optB86b-vdW+SOC run on MnAu2Sn (space group Fm-3m) finished: magnetization M = 1.04 μB per atom
DFT-LDA run on Ni2CuSn (space group Fm-3m) finished: density of states within about 0.2 eV of the Fermi energy = 0.504 states/eV per atom, ⟨v_F⟩ = 6.582 10⁵ m/s